Calculated properties

According to DFT-r2SCAN, the (100) facet of LaRhGeO (space group P4/nmm, #129) (4.1 Å thick film) (remark: doubtful) has an electron work function of 4.24 eV.

According to TM, the (11-20) facet of NaZrS2 (space group R-3m, #166) (7.2 Å thick film) has an electron work function of 3.52 eV.

At the DFT-r2SCAN level, the (100) surface of Fe7Co (space group I4/mmm) (7.9 Å film) shows an electron work function of 4.89 eV.

At the r²SCAN+SOC level, P substituting for Se (site 2 of 2) in a sheet of Pt2SSe3 (1 in 12) (remark: doubtful) shows an electron work function of 5.49 eV.

According to DFT-HSE06, the (100) facet of HfNbAg (space group P4/nmm, #129) (8.5 Å thick film) has an electron work function of 3.62 eV.

At the DFT-HSE06 level, the (110) facet of WFe2Al (space group P4/mmm, #123) (12.1 Å thick film) shows an electron work function of 4.80 eV.

At the DFT-r2SCAN level, the (110) surface of Ti3W2Zn (space group P4/mmm) (9.0 Å film) shows an electron work function of 4.72 eV.

At the DFT-PBEsol level, the (110) facet of TiMo2 (space group I4/mmm, #139) (11.0 Å thick film) shows an electron work function of 4.59 eV.

According to DFT-HSE06, the (110) facet of NbRu3Ge2 (space group P4/mmm, #123) (4.2 Å thick film) has an electron work function of 4.63 eV.

At the DFT-r2SCAN level, a (010)-oriented slab of Hf3Ti2In (approximately 13 Å in thickness, {110}-oriented in the parent tetragonal frame, zirconium in place of the outermost titanium) (remark: doubtful) shows an electron work function of 4.17 eV.

According to DFT-r2SCAN, the (110) facet of Pt8Sn (space group I4/mmm, #139) (11.8 Å thick film) has an electron work function of 5.51 eV.

At the DFT-r2SCAN level, the (11-20) facet of WMoSi2C4 (space group P3m1, #156) (6.2 Å thick film) shows an electron work function of 4.72 eV.

At the AM05 level, the (100) surface of BaRu2Ge2 (space group Fddd) (11.0 Å film) shows an electron work function of 3.20 eV.

According to DFT-PBEsol, the (001) facet of TaPt2 (space group I4/mmm, #139) (8.4 Å thick film) has an electron work function of 5.39 eV.

At the optB88-vdW level, the (10-10) facet of NbAuSe2 (space group P63/mmc, #194) (8.9 Å thick film) shows an electron work function of 4.56 eV.

According to DFT-r2SCAN, the (110) facet of CrMn2Ni (space group Fm-3m, #225) (8.0 Å thick film) has an electron work function of 4.24 eV.

According to HISS, the (001) facet of MgAu6Zn5 (space group Immm, #71) (19.7 Å thick film) has an electron work function of 4.91 eV.

At the r²SCAN+SOC level, the (0001) facet of Rh2In3 (space group P-3m1, #164) (10.9 Å thick film) shows an electron work function of 4.41 eV.

At the HSE12 level, a (100)-oriented slab of PtB (thickness ≈ 8 Å, Co substituted for the outermost Pt) (remark: doubtful) shows an electron work function of 4.67 eV.

At the DFT-HSE06 level, a (11-20) film of Ba2MgAu6Al (about 10 Å thick (on the ordered crystal's own axes)) shows an electron work function of 3.90 eV.

According to DFT-HSE06, the (110) facet of AgZn4 (space group I4/m, #87) (13.0 Å thick film) has an electron work function of 4.08 eV.

According to DFT-PBEsol, the (110) facet of Ca2PtPd (space group Fm-3m, #225) (4.9 Å thick film) has an electron work function of 3.00 eV.

According to DFT-HSE06, the (100) facet of RhCo8 (space group I4/mmm, #139) (14.9 Å thick film) (remark: doubtful) has an electron work function of 4.41 eV.

At the DFT-PBEsol level, the (001) facet of ε1-Cu3Ge (space group Pmmn, #59) (9.0 Å thick film) shows an electron work function of 4.63 eV. When Cu3Ge (Pmmn) is measured, the work function is 4.47 eV (epitaxial film on sapphire, average value, Kelvin probe force microscopy).

According to r²SCAN+rVV10, As substituting for Te (site 3 of 3) in a sheet of ScSb5Se6Te3 (1 in 9) (remark: doubtful) has an electron work function of 5.03 eV.

At the BLYP level, the (110) surface of CaRhN (space group P4/mmm) (12.6 Å film) (remark: doubtful) shows an electron work function of 2.89 eV.

According to DFT-PBEsol, a (100)-oriented slab of ZrVSb (around 8 Å in thickness, indices relative to the ordered structure's axes, outermost Sb exchanged for P) (remark: doubtful) has an electron work function of 3.85 eV.

At the DFT-PBEsol level, the (100) facet of V5Al (space group Cmmm, #65) (8.6 Å thick film) shows an electron work function of 4.97 eV.

At the DFT-r2SCAN level, the (10-10) facet of Sc4RhInGa2 (space group R-3m, #166) (5.5 Å thick film) shows an electron work function of 3.52 eV.

According to DFT-PBEsol, the (110) facet of Sc5As4S (space group I4/m, #87) (12.0 Å thick film) has an electron work function of 4.04 eV.

At the HISS level, the (11-20) facet of Hf4GaGeC2 (space group P-6m2, #187) (4.9 Å thick film) shows an electron work function of 3.38 eV.

At the r²SCAN+D3(BJ)-ATM level, the (10-10) surface of MgCu2 (space group P63/mmc) (8.5 Å film) shows an electron work function of 3.74 eV.